Computed values

[DFT (PBE)] NaAuSe (Cmme), on the lattice of InAuSe: average nearest-neighbor distance ⟨dNN⟩ = 2.636 Å, mean distance between the sodium site and the 4 closest atoms = 3.016 Å
[GLLB-SC] HfO2 (C2/m): CBM effective mass = 2.37 m_0
[optB86b-vdW] InNbS4 (P-6m2): density of states within about 0.2 eV of the Fermi energy = 0.969 states/eV per atom
[DFT (PBE)] MoNi (P-6m2): density of states within about 0.2 eV of the Fermi energy = 1.009 states/eV per atom, mean Fermi velocity ⟨vF⟩ = 4.234 10⁵ m/s